{"formula": "Th2AuSi3", "sg": "Imm2", "xc": "r2SCAN+rVV10", "density [g/cm³]": 9.74, "cohesive energy [eV/atom]": 6.00, "states at Fermi level [per eV per atom]": 0.32}